a dielectric-dependent hybrid with spin–orbit coupling run on interface of β-In0.5Al1.5O3 with β-Ga2O3 on a (010) β-Al0.5In0.25Ga1.25O3 substrate finished: electron barrier from the first layer into the second = -0.823 eV, theoretical first layer's gap = 6.049 eV, theoretical second layer's gap = 4.993 eV
r²SCAN+rVV10 with HSE06 band edges run on hexagonal AgAlO2 (10-10)/tetragonal CdZnTe2 (112) [zincblende (110)] finished: valence offset (film less substrate) = -1.51 eV, conduction offset (film less substrate) = -0.16 eV
r²SCAN+rVV10 run on HfN (100) contact to WSSe monolayer (S side down) finished: unrelaxed work of separation = 1.381 J/m², spacing = 2.815 Å, work function of the contact = 2.245 eV, change of vacuum level on adding the sheet = 1.572 eV
r²SCAN+rVV10 with HSE06 band edges run on hexagonal BN (0001)/monoclinic TiS3 (001) finished: valence offset (film less substrate) = -1.17 eV, conduction offset (film less substrate) = 3.26 eV
r²SCAN+rVV10 with HSE06 band edges run on Ni (111)/corundum-type Al2O3 (0001) finished: electron barrier = 4.96 eV; vs lab value: Ni on Al2O3 (amorphous): Schottky barrier for electrons 2.9 eV (film, ALD oxide, Ni/Al2O3/Ni diodes, Fowler-Nordheim tunnelling)
r²SCAN+rVV10 with dielectric-dependent hybrid r²SCAN band edges run on tetragonal AlInP2 (100) [zincblende (110)]/tetragonal InGaAs2 (100) [zincblende (110)], fit 2 (remark: not checked against measurements) finished: valence offset (film less substrate) = -0.91 eV, conduction offset (film less substrate) = 0.88 eV
r²SCAN+rVV10 with HSE06 band edges run on Sn(100) on ZnAl2O4(001) (spinel structure) finished: electron barrier = 2.54 eV
r²SCAN+rVV10 run on Fm-3m CaF2(110) on Fm-3m Al(110) (remark: this method missed its lab check) finished: static permittivity of the film's bulk crystal along the normal = 7.05, electronic permittivity of the film's bulk crystal along the normal = 2.20